{"compound": "YHfNi2Al4", "space_group": "Amm2, No. 38", "method": "PET-OMat-S (machine-learned potential)", "remark": "without LO-TO splitting", "highest Γ-point phonon frequency [1/cm]": 389}
{"compound": "Zr2Ni4InGa", "space_group": "P-3m1", "method": "MACE-MPA-0 (machine-learned potential)", "remark": "without LO-TO splitting", "highest Γ-point phonon frequency [1/cm]": 238}
{"compound": "Sc2ZrPd", "space_group": "P4/mmm, No. 123", "method": "SevenNet-0 (machine-learned potential)", "remark": "doubtful: it relaxed to a cell whose proportions differ from the given one's by over 8%; without LO-TO splitting", "highest Γ-point phonon frequency [1/cm]": 148}
{"compound": "Ni2CuAl", "space_group": "Pmmm, No. 47", "method": "optPBE-vdW", "remark": "without LO-TO splitting", "highest Γ-point phonon frequency [1/cm]": 311}
{"compound": "CuGaSTe", "space_group": "Cc, No. 9", "method": "MACE-MPA-0 (machine-learned potential)", "remark": "without LO-TO splitting", "highest Γ-point phonon frequency [1/cm]": 282}
{"compound": "CoCuAl5", "space_group": "R3m, No. 160", "method": "MACE-MPA-0 (machine-learned potential)", "remark": "without LO-TO splitting", "highest Γ-point phonon frequency [1/cm]": 292}
{"compound": "RhPdBi4", "space_group": "P4/mmm, No. 123", "method": "PET-MAD-S 1.6 (machine-learned potential)", "remark": "without LO-TO splitting", "highest Γ-point phonon frequency [1/cm]": 126}
{"compound": "Nb6CN2", "space_group": "P-31m, No. 162", "method": "PET-OMat-S (machine-learned potential)", "remark": "without LO-TO splitting", "highest Γ-point phonon frequency [1/cm]": 628}